{"compound": "CsTlCu2I4", "space_group": "I222", "method": "hybrid DFT (HSE06)", "formation energy [eV per atom]": -0.81}
{"compound": "Br3 Cs1 Li2", "space_group": "P4̄m2, no. 115", "method": "SevenNet-0 (machine-learned potential)", "formation energy [eV per atom]": -1.72}
{"compound": "Be1 Cu2 Ge1 O4", "space_group": "I4̄, no. 82", "method": "SevenNet-0 (machine-learned potential)", "formation energy [eV per atom]": -1.35}
{"compound": "Al1 Ir4 Pt8 Ta1 Ti2", "space_group": "Fmm2, no. 42", "method": "MACE-MPA-0 (machine-learned potential)", "formation energy [eV per atom]": -0.74}
{"compound": "Cr2 Cu1 Zr3", "space_group": "Cmmm, no. 65", "method": "DFT (r2SCAN)", "formation energy [eV per atom]": 0.08}
{"compound": "NbNi2Si2", "space_group": "I4/mmm", "method": "WC", "formation energy [eV per atom]": -0.63}
{"compound": "Hg4 Pb1 Te5", "space_group": "I4̄m2, no. 119", "method": "DFT (r2SCAN)", "formation energy [eV per atom]": -0.19}
{"compound": "O3 Sr2 Zn1", "space_group": "P3̄m1, no. 164", "method": "SevenNet-l3i5 (machine-learned potential)", "formation energy [eV per atom]": -2.14}
{"compound": "Hg1 Mg1 S2", "space_group": "C2/c, no. 15", "method": "hybrid DFT (HSE06)", "remark": "doubtful: it includes the strain energy of another functional's geometry", "formation energy [eV per atom]": -0.83}
{"compound": "Bi1 Ge2 O3", "space_group": "C2/m, no. 12", "method": "DFT (LDA)", "remark": "doubtful: it includes the strain energy of another functional's geometry", "formation energy [eV per atom]": -1.23}
{"compound": "Be1 N2 O1 Zn3", "space_group": "P4/mmm, no. 123", "method": "TM", "remark": "doubtful: the cell isn't fully relaxed", "formation energy [eV per atom]": -0.40}
{"compound": "Ag2 Pb1 Sn1 Te4", "space_group": "Fmm2, no. 42", "method": "vdW-DF2", "formation energy [eV per atom]": -0.12}
{"compound": "Cu5PS4Cl2", "space_group": "Amm2", "method": "DFT-PBEsol", "formation energy [eV per atom]": -0.34}
{"compound": "Ga1 Ni2 V1", "space_group": "P2₁/m, no. 11", "method": "BEEF-vdW", "remark": "doubtful: it includes the strain energy of another functional's geometry", "formation energy [eV per atom]": -0.24}
{"compound": "SrBi2S4", "space_group": "Cmcm", "method": "SG4", "remark": "doubtful: it includes the strain energy of another functional's geometry", "formation energy [eV per atom]": -0.85}
{"compound": "Ag1 Co1 La2 Mg1", "space_group": "P4/mmm, no. 123", "method": "SCAN", "remark": "doubtful: it includes the strain energy of another functional's geometry", "formation energy [eV per atom]": -0.11}
{"compound": "C1 Cl2 Er2", "space_group": "P3̄m1, no. 164", "method": "MACE-MPA-0+D3(BJ) (machine-learned potential)", "formation energy [eV per atom]": -1.73}
{"compound": "Co2 Ni7", "space_group": "P3̄1m, no. 162", "method": "DFT (r2SCAN)", "remark": "doubtful: it includes the strain energy of another functional's geometry", "formation energy [eV per atom]": 0.00}
{"compound": "S8 Ta3 W1", "space_group": "P6̄m2, no. 187", "method": "PET-OMAD-S (machine-learned potential)", "remark": "doubtful: it includes the strain energy of another functional's geometry", "formation energy [eV per atom]": -1.06}
{"compound": "Al1 C1 Co1 Fe2", "space_group": "P4/mmm, no. 123", "method": "hybrid DFT (HSE06)", "remark": "doubtful", "formation energy [eV per atom]": 0.02}
{"compound": "Al1 In1 P1 Sb1", "space_group": "P4̄m2, no. 115", "method": "DFT-PBEsol", "formation energy [eV per atom]": -0.17}
{"compound": "Al1 Mn3 Mo2", "space_group": "Cmmm, no. 65", "method": "RPA@PBEsol", "remark": "doubtful: it includes the strain energy of another functional's geometry", "formation energy [eV per atom]": -0.10}
{"compound": "C8H18As2O4", "space_group": "C2/m", "method": "r2SCAN+rVV10", "formation energy [eV per atom]": -0.35}
{"compound": "Ag4 Al2 Y3", "space_group": "C2/m, no. 12", "method": "DFT-PBEsol", "formation energy [eV per atom]": -0.40}
{"compound": "Hg3 Mg1 S1 Te3", "space_group": "R3m, no. 160", "method": "DFT (r2SCAN)", "formation energy [eV per atom]": -0.38}
{"compound": "Ge1 Ni3 Te2", "space_group": "P6₃/mmc, no. 194", "method": "r2SCAN+rVV10", "formation energy [eV per atom]": -0.27}
{"compound": "NbCo2Al3", "space_group": "P4/mmm", "method": "DFT-PBEsol", "formation energy [eV per atom]": -0.52}
{"compound": "C₁₂H₁₆CdN₂Te₈", "space_group": "C2/m, no. 12", "method": "HSE06+D3(BJ)", "remark": "doubtful: it includes the strain energy of another functional's geometry", "formation energy [eV per atom]": 0.25}
{"compound": "Hg1 Pb4 Se4 Te1", "space_group": "I4mm, no. 107", "method": "hybrid DFT (HSE06)", "remark": "doubtful: it includes the strain energy of another functional's geometry", "formation energy [eV per atom]": -0.45}
{"compound": "Cu3 Pd3 Sn2", "space_group": "Pmmm, no. 47", "method": "TM", "remark": "doubtful: it includes the strain energy of another functional's geometry", "formation energy [eV per atom]": -0.35}
{"compound": "Co3 Pt1 S4 Se4", "space_group": "C2/m, no. 12", "method": "hybrid DFT (HSE06)", "remark": "doubtful: it includes the strain energy of another functional's geometry", "formation energy [eV per atom]": -0.31}
{"compound": "Ba1 Cr4 O8 Sr1", "space_group": "P3̄1m, no. 162", "method": "DFT (r2SCAN)", "formation energy [eV per atom]": -2.32}